Calculated properties

With RPBE//rev-vdW-DF2, we obtain for the reaction MoH2(Cp)* → MoH(Cp)* + H* on Mo(321) an activation barrier from the adsorbed reactant of 0.26 eV.

With DFT-r2SCAN, we obtain for an O vacancy with added 2 H near the interface of amorphous Al2O3 on β-Ga2O3(-201) (3.3 Å into the β-Ga2O3 from interface 1) (remark: one site in one model; one charge is only metastable; includes a wider rearrangement of the stack; its depth differs with its charge; the same calculation in HSE06 missed its lab check) a transition level above valence band of β-Ga2O3 (+2/+1) of 4.33 eV and a transition level above valence band of β-Ga2O3 (+2/0) of 3.04 eV.

With rev-vdW-DF2, we obtain for the band of the bend of OH bonded to Si (the 3rd highest in wavenumber of 3 such; one mode per cell) at the reacting site before the step O-H* + O-Si(nPr)Cl2* → (O)2Si(nPr)Cl* + HCl (earlier: Si(nPr)Cl3 binds at O-H and loses Cl as HCl) on OH-terminated amorphous SiO2 (4.1 OH nm⁻²) (cell covering 1.5 square nanometres) (remark: not checked against measurements; one small patch, and a learned potential made the glass) an infrared intensity (per cell, field normal to the surface) of 23 km/mol.

Calculations on a normal Si–Si bond in the vicinity of the Si(001)-SiO2 interface (model no. 2) (1.9 Å into the Si from interface 1, total charge 0, reaction: Si-Si + HF → Si-F + H-Si) with HISS (remark: one path at one site in one model; an end point may not be fully relaxed; not checked against measurements) yield an energy of the transition state relative to the neutral site alone and HF in the gas of 1.81 eV and an energy of the final state relative to the neutral site alone and HF in the gas of -0.94 eV.

With DFT-r2SCAN, we obtain for H on O's site in a stack of monoclinic HfO2(010) between Mo(110) electrodes (9.7 Å from the electrode's outer plane at interface 1, in the monoclinic HfO2, at a site bonded to 3 Hf, 9.4×10¹³ per cm²) (remark: one site in one model) a charge state at the electrode's Fermi level of 1 e, a number of Bader electrons that the electrode gains from the defect of 0.23, a Bader charge of the H atom of -0.64 e and a length of the H atom's shortest bond, to Hf of 2.100 Å.

Calculations on an O atom (bonded to 4 Zn; 3.30 Å from the defect) at an O vacancy (charge +2; the missing O was bonded to 2 In and 2 Zn; nearest metals Zn at 2.3 Å, Zn at 2.4 Å, In at 2.5 Å, In at 2.6 Å and Zn at 2.9 Å) in amorphous InZnO_x (In/Zn = 1/3) with HSE06 on r²SCAN geometries (remark: such values missed their lab check; a learned potential made the glass) yield a quadrupole coupling C_Q of ¹⁷O of 2.49 MHz.

Calculations on Y_Mo in a-MoN (site-averaged) with DFT-r2SCAN (remark: a learned potential made the glass) yield a Bader charge of Y of 1.77 e, a Bader volume of Y of 12.1 Å³, a magnetic moment of Y of 0 μB and a distance from Y to its nearest atom of 2.23 Å.

With DFT-PBEsol, we obtain for bulk diffusion of Y in fcc Ir (remark: the same calculation in r2SCAN missed its lab check) an activation energy including any defect formation of 4.06 eV.